Calculated properties

Mo<sub>2</sub>IrO<sub>6</sub> (space group P-3m1); CHGNet 0.3.0 (machine-learned potential) (remark: not the ground state); mean atomic volume: 10.4 Å3/atom
Ta5Nb3 (space group P4/mmm); r²SCAN-L (remark: doubtful: it includes the strain energy of another functional's geometry); formation energy from the elements: 0.00 eV atom⁻¹
TaMoCN (space group R-3m); PBEsol; formation energy from the elements: -0.52 eV atom⁻¹
In<sub>3</sub>Ga<sub>2</sub>As<sub>3</sub>Sb<sub>2</sub> (space group I-4m2), -2.4% uniaxial strain along [100]; PET-MAD-S 1.6 (machine-learned potential); mean atomic volume: 28.2 Å3/atom
AgTeS<sub>2</sub> (space group Pmn2<sub>1</sub>); HISS+SOC; near-Fermi-level density of states (DOS, window half-width ≈ 0.2 eV): 0.116 states/eV per atom
FePd<sub>2</sub>Ni<sub>5</sub> (space group I4/mmm), at 6 GPa; SOGGA; near-Fermi-level density of states (DOS, window half-width ≈ 0.2 eV): 0.908 states/eV per atom; spin polarisation near the Fermi level: -55.46 %; highest spin magnetic moment among all atomic sites: 2.798 μB; MAE (positive for easy axis): -0.041 meV per atom; uniaxial magnetocrystalline anisotropy constant K<sub>u</sub> (positive for easy axis): -0.587 MJ/m³; μ<sub>orb</sub> of the most magnetic element: 0.048 μB
WFe<sub>3</sub>Ni<sub>4</sub> (space group I4/mmm); MS-PBEl; near-Fermi-level density of states (DOS, window half-width ≈ 0.2 eV): 0.546 states/eV per atom; spin polarisation near the Fermi level: 10.40 %; highest spin magnetic moment among all atomic sites: 2.807 μB
GdLa<sub>3</sub>O (space group P4/mmm); PBEsol; near-Fermi-level density of states (DOS, window half-width ≈ 0.4 eV): 1.244 states/eV per atom; arithmetic mean of the Voigt and Reuss shear moduli: 32.67 GPa; E<sub>Hill</sub>: 81.87 GPa; elastic constant C<sub>11</sub>: 88.54 GPa; elastic constant C<sub>12</sub>: 36.47 GPa; elastic constant C<sub>13</sub>: 38.83 GPa
LiHfRhGe (space group F-43m); r²SCAN; electron effective mass m*: 0.59 m0
Bi<sub>3</sub>ScS<sub>3</sub>Te<sub>3</sub> (space group Pm); rev-vdW-DF2 (remark: doubtful); electron effective mass m*: 0.33 m0
CrV<sub>2</sub>MoO<sub>6</sub> (space group R3); r²SCAN (remark: doubtful: it includes the strain energy of another functional's geometry); formation energy from the elements: -2.32 eV atom⁻¹
Ba<sub>2</sub>WAuO<sub>6</sub> (space group C2/m); HSE06 (remark: doubtful: it includes the strain energy of another functional's geometry); formation energy from the elements: -2.07 eV atom⁻¹
RbNaLiNiO2 (space group I-4m2); PBEsol; mean atomic volume: 15.2 Å3/atom
W<sub>3</sub>MoO<sub>12</sub> (space group Pmm2), at 8 GPa; PBEsol; mean atomic volume: 13.4 Å3/atom
Sn2PbCdSe4 (space group Cmmm); r²SCAN; mean atomic volume: 26.7 Å3/atom
Mg4La4N4SO3 (space group Cm), +4.5% biaxial strain in the (001) plane, other dimensions held; HSE06; mean nearest-neighbour (NN) spacing: 2.200 Å; shortest O nearest-neighbour distance: 2.005 Å; distance from oxygen to the furthest atom in its first coordination sphere: 2.400 Å